crystal & system & method & remark & result \\
\hline
gas-phase reaction HfI4 + HOSiH2OSiH2OH → Hf(OSiH2OSiH2OH)I3 + HI & second reactant: a molecular model of a pair of neighbouring silanols; surface modeled: silica & r2SCAN-D4//ωB97X-D3(BJ) & not checked against measurements; a proton relay through the neighboring OH wasn't searched, and can be far lower; another of the model's groups binds in the highest saddle, which may lie too low & enthalpy barrier at 298 K with respect to the free reactants on the singlet potential energy surface -55.5 kJ mol⁻¹ \\
the gas-phase reaction SnH3(OMe) → SnH4 + HCHO & - & PBE0-D3(BJ) & not checked against measurements & ΔH‡ (298 K), one step 217.8 kJ mol⁻¹; one-step activation entropy at 298 K and 1 bar -8 J/(mol K) \\
gas-phase reaction In(iPr-fmd)3 + NH3 → In(NH2)(iPr-fmd)2 + HiPr-fmd & iPr-fmd: N,N'-diisopropylformamidinato & r2SCAN-D4//PBE0-D3(BJ) & not checked against measurements; the saddle lies below the separated products; the barrier from the reactants' complex may be much higher & H$_{TS}$ − ΣH(separated reactants) at 298 K, one step -12.3 kJ mol⁻¹ \\
gas-phase protolysis Ru(C2H5)Cp(CO)2 + CH3OH → Ru(CH3O)Cp(CO)2 + C2H6 & - & ωB97M-V//ωB97X-D3(BJ) & this method missed its lab check on activation energies & enthalpy barrier at 298 K with respect to the free reactants on the singlet potential energy surface 208.8 kJ mol⁻¹ \\
bimolecular gas-phase insertion step SiCl$_{2}$ + SiH$_{2}$Cl$_{2}$ → SiHCl$_{2}$SiHCl$_{2}$ & - & PW6B95-D3(BJ)//ωB97X-D3(BJ) & the same calculation in ωB97M-V missed its lab check on activation energies & enthalpy barrier at 298 K with respect to the free reactants on the singlet potential energy surface 60.6 kJ mol⁻¹ \\
gas-phase reaction Ru(acac)3 + HF → RuF(acac)2 + Hacac & acac: acetylacetonato & ωB97M-V//PBE0-D3(BJ) & not checked against measurements; the saddle lies below the separated products; the barrier from the reactants' complex may be much higher & H$_{TS}$ − ΣH(separated reactants) at 298 K, one step 75.4 kJ mol⁻¹; Δ‡G (one step, 298 K, 1 bar, from separated reactants) 116 kJ mol⁻¹; Δ‡G (one step, 500 K, 1 bar, from separated reactants) 145 kJ mol⁻¹; Δ‡G (one step, 700 K, 1 bar, from separated reactants) 175 kJ mol⁻¹ \\
the gas-phase reaction Sc(N(CH3)2)3 → Sc(CH3NCH2)(N(CH3)2) + HN(CH3)2 & - & r2SCAN-D4//PBE0-D3(BJ) & the same calculation in ωB97M-V missed its lab check on main-group barriers; the saddle lies below the separated products & enthalpy of activation at 298 K for a single step 142.1 kJ mol⁻¹ \\
gas-phase reaction Si(nBu)F3 → SiHF3 + C4H8 & C4H8: 1-butene & ωB97M-V//PBE0-D3(BJ) & not checked against measurements & ΔH‡ (298 K), one step 324.0 kJ mol⁻¹; G$_{TS}$ − G$_{reactants}$ at 298 K and 1 bar, single step 326 kJ mol⁻¹; G$_{TS}$ − G$_{reactants}$ at 500 K and 1 bar, single step 326 kJ mol⁻¹; G$_{TS}$ − G$_{reactants}$ at 700 K and 1 bar, single step 327 kJ mol⁻¹ \\
gas-phase proton-transfer reaction SiBr$_{4}$ + HI → SiBr$_{3}$I + HBr & - & PBE0-D3(BJ)//ωB97X-D3(BJ) & the same calculation in ωB97M-V missed its lab check on activation energies & enthalpy barrier at 298 K with respect to the free reactants on the singlet potential energy surface 152.7 kJ mol⁻¹ \\
gas-phase reaction Ca(NEt2)2 → CaH(NEt2) + EtN=CHMe & - & CCSD(T)//PBE0-D3(BJ) & not checked against measurements; the saddle lies below the separated products & ΔH‡ (298 K), one step 87.5 kJ mol⁻¹ \\
gas-phase reaction RhCp(cod) + H2 → RhH(cod) + CpH & cod: 1,5-cyclooctadiene & r2SCAN-D4//PBE0-D3(BJ) & not checked against measurements; the saddle lies below the separated products; oxidative addition wasn't searched & H$_{TS}$ − ΣH(separated reactants) at 298 K, one step 132.2 kJ mol⁻¹ \\
gas-phase reaction WCl5 + HOSiH2OSiH2OH → W(OSiH2OSiH2OH)Cl4 + HCl & path: proton relay through the neighboring OH; second reactant: a molecular model of a pair of neighbouring silanols; surface modeled: silica & PW6B95-D3(BJ)//ωB97X-D3(BJ) & not checked against measurements; the direct proton transfer may be lower; strong spin-orbit coupling is left out & Δ‡H at 298 K (doublet PES, referenced to separated reactants) -39.3 kJ mol⁻¹ \\
gas-phase reaction TiH4 + H2O → TiH3(OH) + H2 & - & PBE0-D3(BJ) & not checked against measurements; the reactants first form a complex; the barrier from the reactants' complex may be much higher & H$_{TS}$ − ΣH(separated reactants) at 298 K, one step -64.3 kJ mol⁻¹; entropy of activation at 298 K and 1 bar (elementary step, from separated reactants) -123 J/(mol K) \\
gas-phase reaction SiH3(NHEt) → SiH4 + HN=CHMe & - & PBE0-D3(BJ) & not checked against measurements & ΔH‡ (298 K), one step 300.8 kJ mol⁻¹; one-step activation entropy at 298 K and 1 bar -15 J/(mol K) \\
gas-phase reaction Zn(NMe2)2 + H2O → Zn(NMe2)(OH) + HNMe2 & - & ωB97M-V//PBE0-D3(BJ) & not checked against measurements; the reactants first form a complex; the barrier from the reactants' complex may be much higher & H$_{TS}$ − ΣH(separated reactants) at 298 K, one step -25.3 kJ mol⁻¹; Δ‡G (one step, 298 K, 1 bar, from separated reactants) 18 kJ mol⁻¹; Δ‡G (one step, 500 K, 1 bar, from separated reactants) 47 kJ mol⁻¹; Δ‡G (one step, 700 K, 1 bar, from separated reactants) 75 kJ mol⁻¹ \\
gas-phase abstraction Ru(cymene)(tmm) + CH3 → Ru(cyclo[C(C(CH3)2)CHCHC(CH3)CHCH])(tmm) + CH4 & cymene: p-cymene, tmm: trimethylenemethane & PBE0-D3(BJ)//ωB97X-D3(BJ) & the same calculation in ωB97M-V missed its lab check on activation energies & Δ‡H at 298 K (doublet PES, referenced to separated reactants) 17.7 kJ mol⁻¹ \\
gas-phase reaction Zn(NiPr2)2 → Zn(NHiPr)(NiPr2) + propene & - & ωB97M(2)//PBE0-D3(BJ) & not checked against measurements & ΔH‡ (298 K), one step 259.7 kJ mol⁻¹ \\
the gas-phase reaction HfCl3(NHtBu) → HfCl3(NH2) + Me2C=CH2 & - & r2SCAN-D4//PBE0-D3(BJ) & not checked against measurements & ΔH‡ (298 K), one step 242.1 kJ mol⁻¹ \\
the gas-phase reaction HCl + Si(NH2)3 → H + SiCl(NH2)3 & second reactant: a molecular model of a K centre, which is a threefold Si with an unpaired electron; surface modeled: silicon nitride & PBE0-D3(BJ)//ωB97X-D3(BJ) & not checked against measurements & Δ‡H at 298 K (doublet PES, referenced to separated reactants) 18.4 kJ mol⁻¹ \\
gas-phase NH3 activation by PtCl2(CO) through oxidative addition to yield PtH(NH2)Cl2(CO) & - & PW6B95-D3(BJ)//ωB97X-D3(BJ) & the same calculation in ωB97M-V missed its lab check on activation energies & enthalpy barrier at 298 K with respect to the free reactants on the singlet potential energy surface 50.3 kJ mol⁻¹ \\
gas-phase reaction AlCl2(NHEt) → AlHCl2 + HN=CHMe & - & r2SCAN-D4//PBE0-D3(BJ) & not checked against measurements; the saddle lies below the separated products & ΔH‡ (298 K), one step 126.0 kJ mol⁻¹ \\
the gas-phase oxidative addition PtCl2(CO)2 + CH3OH → PtH(CH3O)Cl2(CO)2 & - & ωB97M-V//ωB97X-D3(BJ) & this method missed its lab check on activation energies & enthalpy barrier at 298 K with respect to the free reactants on the singlet potential energy surface 263.3 kJ mol⁻¹ \\
gas-phase reaction CH3CH(CH3)NC(CH3)NC(CH3)CH3 → CH3C(CH3)NC(CH3)NH + CH3CHCH2 & - & CCSD(T)//PBE0-D3(BJ) & the same calculation in ωB97M-V missed its lab check on main-group barriers & enthalpy of activation at 298 K for a single step 275.2 kJ mol⁻¹ \\
the gas-phase reaction Zn(C2H5)(dmap) → Zn(C2H5)(CH3) + CH3N(CH3)CH2CHO & dmap: 1-dimethylamino-2-propoxide & ωB97M-V//PBE0-D3(BJ) & this method missed its lab check on main-group barriers & enthalpy of activation at 298 K for a single step 197.1 kJ mol⁻¹ \\